Calculations on rock-salt potassium hydride with diffusion Monte Carlo on cohesion (with LDA's fixed nodes, against r²SCAN) yield a ΔE_coh (DMC − DFT) of 0.05 eV per atom.
Calculations on chalcopyrite-type BeSiP₂ with diffusion Monte Carlo on cohesion (with LDA's fixed nodes, against r²SCAN) yield a ΔE_coh (DMC − DFT) of -0.10 eV per atom.
With diffusion Monte Carlo on cohesion (with LDA's fixed nodes, against r²SCAN), we obtain for Cs₃SbH₂ (P1̄, no. 2) a ΔE_coh (DMC − DFT) of 0.10 eV per atom.
Calculations on Mg₂ZnN₂ (I4/mmm, no. 139) with diffusion Monte Carlo on cohesion (with LDA's fixed nodes, against r²SCAN) yield a ΔE_coh (DMC − DFT) of -0.21 eV per atom.
With diffusion Monte Carlo on cohesion (with LDA's fixed nodes, against r²SCAN+rVV10), we obtain for SiSeS (Ima2, no. 46) a ΔE_coh (DMC − DFT) of -0.10 eV per atom.
With diffusion Monte Carlo on cohesion (with LDA's fixed nodes, against r²SCAN), we obtain for barium borate (BaB₂O₄) (R3c, no. 161) a ΔE_coh (DMC − DFT) of -0.07 eV per atom.
With diffusion Monte Carlo on cohesion (with LDA's fixed nodes, against r²SCAN+rVV10), we obtain for phosphorus pentaselenide (P₂Se₅) (Fdd2, no. 43) a ΔE_coh (DMC − DFT) of -0.18 eV per atom.
With diffusion Monte Carlo on cohesion (with LDA's fixed nodes, against r²SCAN), we obtain for cubic antiperovskite Sr₃AsN a ΔE_coh (DMC − DFT) of -0.13 eV per atom.
Calculations on stibnite antimony sulfide with diffusion Monte Carlo on cohesion (with LDA's fixed nodes, against r²SCAN+rVV10) yield a ΔE_coh (DMC − DFT) of -0.17 eV per atom.
Calculations on KNaS₂O₇ (P1̄, no. 2) with diffusion Monte Carlo on cohesion (with LDA's fixed nodes, against r²SCAN+rVV10) yield a ΔE_coh (DMC − DFT) of -0.14 eV per atom.
Calculations on cesium perbromate (CsBrO₄) (I4₁/amd, no. 141) with diffusion Monte Carlo on cohesion (with LDA's fixed nodes, against r²SCAN+rVV10) yield a ΔE_coh (DMC − DFT) of -0.16 eV per atom.
Calculations on Li4SrP2 (R-3m) with diffusion Monte Carlo on cohesion (with LDA's fixed nodes, against r²SCAN) yield a ΔE_coh (DMC − DFT) of -0.01 eV per atom.
Calculations on Ba₄OF₆ (P4̄2m, no. 111) with diffusion Monte Carlo on cohesion (with LDA's fixed nodes, against r²SCAN) yield a ΔE_coh (DMC − DFT) of -0.06 eV per atom.
Calculations on H₅IO₆ (P2₁/c, no. 14) with diffusion Monte Carlo on cohesion (with LDA's fixed nodes, against r²SCAN+rVV10) yield a ΔE_coh (DMC − DFT) of -0.18 eV per atom.
With diffusion Monte Carlo on cohesion (with LDA's fixed nodes, against r²SCAN), we obtain for MgO (Fm-3m) a ΔE_coh (DMC − DFT) of -0.09 eV per atom.
With diffusion Monte Carlo on cohesion (with LDA's fixed nodes, against r²SCAN), we obtain for barium nitride hydride (Ba₂NH) (R3̄m, no. 166) a ΔE_coh (DMC − DFT) of -0.08 eV per atom.